| Compound | Space group | Case | Theory | Remark | Surface energy [J/m²] |
|---|---|---|---|---|---|
| Ni2PtIrO8 (nickel platinum iridium oxide) | Cmmm | (010) surface | DFT (r2SCAN) | - | 0.70 |
| (100)-oriented Cs2Cd3TeS3 surface | Pna2_1 | - | r2SCAN+rVV10 | may be polar | 0.54 |
| (102)-oriented Zn2(NH2)F3 surface | P2_1 | - | DFT (r2SCAN) | - | 0.35 |
| (001)-oriented FeSbSe surface | P2_1/c | spin-unpolarized | r2SCAN+rVV10 | - | 1.26 |
| (112)-oriented SrLaZnTaO6 surface | P2_1 | - | DFT (r2SCAN) | - | 1.20 |
| TlFe(CO3)(SeO3) | P31c | (10-13) surface | r2SCAN+U+rVV10 | - | 0.53 |
| (010)-oriented Bi2CuSbO4(TeO3)2 surface | P-1 | - | DFT (r2SCAN) | - | 0.36 |
| Ni2Sn | P63/mmc | (11-24) surface, no spin | DFT (r2SCAN) | - | 1.24 |
| Cu2Ga | P-62m | (0001) surface | DFT (r2SCAN) | - | 1.22 |
| LiAlW2N4 | Pnnm | (100) surface | DFT (r2SCAN) | - | 2.36 |
| (321)-oriented AsS3 surface | I2_13 | - | r2SCAN+rVV10 | perhaps lowered by a distortion | 0.40 |
| ScW3B4 (scandium tungsten boride) | Amm2 | (104) surface | DFT (r2SCAN) | - | 3.27 |